{"compound": "ordered Sc0.5In0.5N", "space_group": "P3m1", "method": "optB88-vdW", "enthalpy of formation [eV per atom]": -0.95}